Crystal; System; Functional; Remark; Result
adsorbate-free cubic-phase TaN(100) with structural distortion; "surface Ta atom (bonded to 5 N, and to O of the adsorbate; 0.2 Å below the adsorbate-free surface's top heavy atom) beside intact adsorbed MoOCl4, surface coverage 0.65 nm⁻²"; r²SCAN ΔSCF on r²SCAN+rVV10 geometries; "its lab check passed, but had no case like this; the thin slab distorts; the surface is metastable, as it has a lower form; partly dissociated, with a bond stretched by over 18%; the slab is probably too thin, so it may be 0.4 eV off; at best metastable, as a reacted form is lower"; "ΔBE(Ta 4f7/2) vs. the substrate peak 0.25 eV; initial-state Ta 4f7/2 chemical shift referenced to the substrate signal -0.31 eV; screening component of the substrate-referenced tantalum 4f7/2 binding-energy shift 0.56 eV"
AlN (0001) face bearing NH3 on one in four first-layer Al atoms and NH2 on all the others, once it has adsorbed 1.0 HCl/nm²; 1.00 nm^2 surface supercell; RPBE//r²SCAN+rVV10; "a rebuilt layer, which a real surface needn't reach; the polar slab has an unscreened field"; ΔE_vac vs. the unmodified surface (referenced to the potential deep in the slab) 0.73 eV
OH-terminated α-cristobalite SiO2(101) bearing 4.9 single Si–OH groups per square nanometer; "C atom (in C10H10O3Sc; bonded to H and 2 C; C-C 1.35 to 1.49 Å) of the adsorbed product of the step O-Sc(C5H5)2* + O3 → O-Sc(C5H5)(C5H5O3)* (earlier: ScCp3 binds at O-H and loses Cp as CpH), surface coverage 0.61 nm⁻²"; PBEsol ΔSCF on r²SCAN+rVV10 geometries; "its lab check passed, but had no case like this; the product may have lower forms"; C 1s core-level binding energy (CLBE, from the surface's pre-adsorption vacuum level, aligned to one measured peak) 289.17 eV
lone Na adatom on a suspended 1H-MoS2 sheet, one layer thick, strained 6% in biaxial tension, with two nearest S vacancies on opposite surfaces; -; r²SCAN+rVV10; this method missed its lab check; "E_ads at the most favorable site, referenced to the isolated atom, positive for binding 2.92 eV; adsorption energy at the most stable site relative to bulk Na, negative if more stable than the bulk -1.79 eV; most favorable site energy, adatom on the perfect sheet as reference -0.50 eV"